Calculated properties

rhombohedral Ba4SbTe2F7 (R3m) was studied in HSE06 with spin-orbit coupling, where its fraction of the CBM spin texture along a single axis (HSE06) equals 50 %, its CB-edge spin splitting Δc from HSE06 equals 48 meV, its energy gap Eg from the HSE06 hybrid functional with spin–orbit interaction equals 1.16 eV, its VB-edge spin splitting Δv from HSE06 equals 138 meV, its CBM Rashba splitting coefficient calculated with HSE06 equals 1.03 eV Å and its HSE06 overall share of conduction-band-edge spins along a single axis equals 50 %.
Zn3PI3 (Pm) was studied in HSE06 with spin-orbit coupling, where its fraction of the CBM spin texture along a single axis (HSE06) equals 50 %, its CB-edge spin splitting Δc from HSE06 equals 2 meV, its energy gap Eg from the HSE06 hybrid functional with spin–orbit interaction equals 2.89 eV, its proportion of spin along one axis at the top of the valence band (HSE06 functional) equals 100 %, its VB-edge spin splitting Δv from HSE06 equals 10 meV and its CBM Rashba splitting coefficient calculated with HSE06 equals 0.22 eV Å.
Within HSE06 with spin-orbit coupling, monoclinic KCu4AsS4 (P2_1) is found to have a fraction of the CBM spin texture along a single axis (HSE06) of 60 %, a CB-edge spin splitting Δc from HSE06 of 3 meV, an energy gap Eg from the HSE06 hybrid functional with spin–orbit interaction of 2.23 eV, a proportion of spin along one axis at the top of the valence band (HSE06 functional) of 100 %, a VB-edge spin splitting Δv from HSE06 of 27 meV and a CBM Rashba splitting coefficient calculated with HSE06 of 0.08 eV Å.
Within HSE06 with spin-orbit coupling, orthorhombic AgHg2Te2I (Imm2) is found to have a fraction of the CBM spin texture along a single axis (HSE06) of 64 %, a CB-edge spin splitting Δc from HSE06 of 13 meV, an energy gap Eg from the HSE06 hybrid functional with spin–orbit interaction of 0.73 eV, a proportion of spin along one axis at the top of the valence band (HSE06 functional) of 98 %, a VB-edge spin splitting Δv from HSE06 of 5 meV and a CBM Rashba splitting coefficient calculated with HSE06 of 0.70 eV Å.
Within HSE06 with spin-orbit coupling, trigonal AgPbSeI (P3m1) is found to have a fraction of the CBM spin texture along a single axis (HSE06) of 50 %, a CB-edge spin splitting Δc from HSE06 of 333 meV, an energy gap Eg from the HSE06 hybrid functional with spin–orbit interaction of 1.18 eV, a VB-edge spin splitting Δv from HSE06 of 107 meV, a CBM Rashba splitting coefficient calculated with HSE06 of 2.58 eV Å and a HSE06 overall share of conduction-band-edge spins along a single axis of 50 %.
monoclinic TlGeBr2Cl (Cm) was studied in HSE06 with spin-orbit coupling, where its fraction of the CBM spin texture along a single axis (HSE06) equals 90 %, its CB-edge spin splitting Δc from HSE06 equals 24 meV, its energy gap Eg from the HSE06 hybrid functional with spin–orbit interaction equals 1.32 eV, its proportion of spin along one axis at the top of the valence band (HSE06 functional) equals 52 %, its VB-edge spin splitting Δv from HSE06 equals 1 meV and its CBM Rashba splitting coefficient calculated with HSE06 equals 0.72 eV Å.